First-principles data

cassiterite (tin dioxide), aluminum-antimony pair (Al_Sn–Sb_Sn), charge +1, spin 1/2, about C1 symmetry, nucleus: Sn with 6 O at 2.06 to 2.09 Å, 3.67 Å from the atom with the most spin
functional: r²SCAN on HSE06 geometries
remark: the isotropic part lacks core polarization
isotropic ¹¹⁹Sn hyperfine coupling constant A_iso: 40.8 MHz
anisotropic ¹¹⁹Sn hyperfine coupling constant b (A∥ = a + 2b): -0.41 MHz